Calculated properties

formula	system	functional	Ti-I bond length (bond that breaks during the reaction) [Å]	bond order (Mayer) of the Ti–I bond broken on going from reactants to products	Si–I separation for the bond created by the reaction [Å]	Mayer bond order for the silicon–iodine bond established in the course of the reaction
the product complex of the gas-phase abstraction TiI4 + SiH3 → TiI3 + SiH3I	doublet	ωB97X-D3(BJ)	2.74	0.58	2.47	0.97